Calculated properties

When Ga at the coincidence interface of Mo(110) with bcc Ta(110) (one solute atom per 0.63 nm², matched at 9:8 surface cells, rotated by 19.5°, Ta strained by 1.1% and 1.1%) is calculated with DFT (r2SCAN) (remark: not checked against measurements; an idealized interface, with no sites tried inside the Ta; an atom of the conductor has entered the other material), the segregation energy from a substitutional site in bulk Mo (negative if bound) (most stable site) is -0.46 eV. We ran optB88-vdW//rev-vdW-DF2 on the reaction Co(acac)3* → Co(CH3C(O)CC(CH3)O)(acac)2* + H* on Co/Si-terminated CoSi2(110) (acac: acetylacetonate) (remark: this method puts whole depositions too far uphill) and found that its reaction energy (each species adsorbed separately) is -1.01 eV. We ran PBE0-D3(BJ)/SMD//B3LYP-D4 on the aqueous-phase reaction of HF and H3O⁺ with the Si cluster model SiH(SiH3)(OH)-SiH3 that breaks the Si–Si bond (3 further explicit waters, etchant at 1 mol/L, its parts already together, associative path) (remark: this method missed its lab check) and found that its Gibbs energy of the reactant complex relative to the separated reactants (25 °C) is 17.1 kJ/mol, its Gibbs energy of the first transition state relative to the separated reactants (Si-F forms and H transfer, 25 °C) is 81.8 kJ/mol, its Gibbs energy of the first intermediate relative to the separated reactants (adduct, 25 °C) is 69.3 kJ/mol, its Gibbs energy of the second intermediate relative to the separated reactants (adduct, 25 °C) is 30.0 kJ/mol, its Gibbs energy of the third transition state relative to the separated reactants (Si-Si breaks and 2 H transfers, 25 °C) is 111.3 kJ/mol and its Gibbs energy of the product complex relative to the separated reactants (25 °C) is -75.0 kJ/mol. We ran r2SCAN ΔSCF on HSE06 geometries on a Si atom (bonded to 1 H at 1.48 Å, 2 N at 1.64 to 1.71 Å and 1 O at 1.77 Å; 2.3 Å from the defect's centre; 3.7 Å into the amorphous Si2N2O from the interface) at an N vacancy (charge +1; 2.7 Å into the amorphous Si2N2O from the interface) in a stack of Si(001) with an overlayer of Si2N2O (remark: atoms' shifts narrowly missed their lab check; one small model of the interface; atoms move off their sites; the frozen core made Si's shifts 12% too large in test molecules; includes this model's interface dipole) and found that its core-level Si 2p binding-energy shift (relative to the mean line inside the Si without the defect) is 3.47 eV.